Simulation summary

a free-standing (101) film of 8 cation layers cut from polar orthorhombic (Pca21) Hf0.5Zr0.5O2, polar axis c, Hf and Zr in alternate planes, with 3 × (O added as a peroxide) on each face per 37 Å² cell by r²SCAN+rVV10 (remark: not checked against measurements) -> polar displacement in the middle of the film as a fraction of the bulk value, along the bulk displacement direction 59 %, modulus of the in-plane polar displacement u<sub>IP</sub> (cations relative to anions, slab centre) 0.162 Å, cation off-centring towards the positive face, measured relative to the anions at the film centre 0.077 Å